La/W co-substituted rutile TiO2 (2 La and 1 W per 8 f.u., each replacing one Ti) (lowest arrangement found, stress-free, space group P1, the ideal rutile cell's axes a ≤ b) was studied in PBEsol on r²SCAN+rVV10 geometries (remark: not checked against measurements; the rutile cell is partly reconstructed), where its average Born effective charge of W along the a axis equals 6.40 e, its mean W BEC along b equals 6.58 e, its mean W Born charge Z* parallel to the c axis equals 7.78 e, its average Born effective charge of O along the a axis equals -2.49 e, its mean O BEC along b equals -2.44 e and its mean O Born charge Z* parallel to the c axis equals -2.67 e.

Within PBEsol on r²SCAN+rVV10 geometries, anatase-type TiO2 with Ti-site co-doping by 1 Zn and 1 W per 8 formula units (lowest arrangement found, stress-free, space group P-42m, the ideal anatase cell's axes a ≤ b) (remark: not checked against measurements) is found to have an average Born effective charge of W along the a axis of 6.35 e, a mean W BEC along b of 6.35 e, a mean W Born charge Z* parallel to the c axis of 7.28 e, an average Born effective charge of O along the a axis of -3.06 e, a mean O BEC along b of -3.06 e and a mean O Born charge Z* parallel to the c axis of -2.68 e.

anatase-type TiO2 with Ti-site co-doping by 2 Ga and 1 W per 16 formula units (lowest arrangement found, stress-free, space group P-4m2, the ideal anatase cell's axes a ≤ b) was studied in PBEsol on r²SCAN+rVV10 geometries (remark: not checked against measurements), where its average Born effective charge of W along the a axis equals 6.80 e, its mean W BEC along b equals 6.80 e, its mean W Born charge Z* parallel to the c axis equals 7.52 e, its average Born effective charge of O along the a axis equals -3.06 e, its mean O BEC along b equals -3.06 e and its mean O Born charge Z* parallel to the c axis equals -2.70 e.

anatase-type TiO2 with Ti-site co-doping by 2 Sc and 1 W per 16 formula units (lowest arrangement found, stress-free, space group P-4m2, the ideal anatase cell's axes a ≤ b) was studied in PBEsol on r²SCAN+rVV10 geometries (remark: not checked against measurements; functionals give different space groups), where its average Born effective charge of W along the a axis equals 6.85 e, its mean W BEC along b equals 6.85 e, its mean W Born charge Z* parallel to the c axis equals 7.48 e, its average Born effective charge of O along the a axis equals -3.13 e, its mean O BEC along b equals -3.13 e and its mean O Born charge Z* parallel to the c axis equals -2.72 e.